Computed values

## MgTaIr2 (space group P4/mmm, No. 123)
r2SCAN+rVV10 results
electronic density of states near the Fermi level (within about 0.2 eV): 0.509 states/eV per atom
mean magnitude of the group velocity on the Fermi surface: 6.194 10⁵ m/s

## Ba2GeP2 (space group P21/c, No. 14)
DFT-PBEsol results
cell volume per atom: 28.8 Å³/atom

## CsAlSe2 (space group C2/c, No. 15), (001) surface plane, 16.6 Å film
WC results
theoretical min. direct gap: 2.522 eV

## Sn2As2Te5 (space group P-3m1, No. 164)
rVV10 results
single-crystal elastic constant C13: 28.86 GPa
single-crystal elastic constant C33: 51.38 GPa
single-crystal elastic constant C44: 36.14 GPa
Poisson's ratio (Voigt–Reuss–Hill average): 0.242

## LaYAgZn (space group F-43m), (110) surface, 7.7 Å film
DFT-r2SCAN results
WF: 3.14 eV

## Sc6As2Se3S (space group C2)
AM05 results
remark: doubtful: it includes the strain energy of another functional's geometry
energy of mixing ΔE_mix (reference states: Sc3AsSe2 and Sc3AsS2, both in space group Immm): 0.449 meV/atom

## HgGeTe (space group P3m1, No. 156)
DFT-r2SCAN results
electronic density of states near the Fermi level (within about 0.4 eV): 0.133 states/eV per atom

## Mg3ZrAu2 (space group Pmc21, No. 26), (110) surface plane, 12.1 Å film
DFT-PBEsol results
electronic density of states near the Fermi level (within about 0.2 eV): 0.561 states/eV per atom

## Zr4NbC4 (space group I4/m, No. 87), (001) surface plane, 7.0 Å film
DFT-HSE06 results
theoretical energy band gap: 0.00 eV

## CeFe2P2 (space group I4/mmm)
MACE-MPA-0 (machine-learned potential) results
cell volume per atom: 14.7 Å³/atom

## thortveitite-type Sc2Ge2O7, P substituting for Ge (PGe), 1 in 6
MS1 results
M_tot per cell: 1 Bohr magnetons
largest on-site spin moment: 0.312 Bohr magnetons

## IrCu8 (space group I4/mmm, No. 139), (110) surface plane, 10.8 Å film
DFT-HSE06 results
remark: doubtful: it includes the strain energy of another functional's geometry
E_surf: 1.33 J/m2